Simulation summary

Task: estimate the DFT (PBEsol) result for B4C2Rh4UY (space group Cmmm).
Answer: density of electronic states g(E) within roughly 0.4 eV on either side of the Fermi level 0.706 states/eV per atom, spin polarization around the Fermi energy 53.51 %, shear modulus (VRH average) 59.43 GPa, E_VRH 164.2 GPa, max. Γ phonon freq. (computed cell) 1295 cm^-1 and largest local spin magnetic moment μ_spin 1.359 μ_B

Task: estimate the optB88-vdW result for a thin film exposing the (110) face of CoPdTiZr (about 8 Å thick (on the ordered crystal's own axes), with Ir for the outermost Co).
Answer: work function 3.77 eV

Q: What does PET-MAD-S 1.6 (machine-learned potential) give for GePd3RuSi3 (space group Pm)?
A: The bulk modulus is 147 GPa.

Task: estimate the HSE06 hybrid DFT result for Si substituting for P (site 1 of 3) in In2Ga2P3Sb (space group P3m1) (1 in 12).
Answer: computed HOMO-LUMO energy gap ΔEHL 0.000 eV